Compound; System; Functional; Remark; Result
homogeneous gas-phase protolytic reaction between SiF2I2 and HI producing SiFI3 and HF; -; transition-state theory with Eckart tunneling on r2SCAN-D4//ωB97X-D3(BJ); the same calculation in ωB97M-V missed its lab check on rates; "log₁₀ of the rate coefficient in cm³ molecule⁻¹ s⁻¹ at 100 °C in the high-pressure limit -36.9; log₁₀ of the rate coefficient in cm³ molecule⁻¹ s⁻¹ at 200 °C in the high-pressure limit -32.1; log₁₀ of the rate coefficient in cm³ molecule⁻¹ s⁻¹ at 300 °C in the high-pressure limit -28.9; log₁₀ of the rate coefficient in cm³ molecule⁻¹ s⁻¹ at 400 °C in the high-pressure limit -26.7"
neutral complex [Cu(C6H5O)(H2O)] in water; "linear, singlet, ligand bound by 1 phenolic O; ligand, in any protonation state: phenolate"; ωB97M-V/SMD//B3LYP-D4 with no outer waters; -; "HOMO energy -7.843 eV; LUMO energy (may be a diffuse state) 0.609 eV; ΔG_solv (implicit solvent) -95.3 kJ mol⁻¹; dipole moment 10.89 D"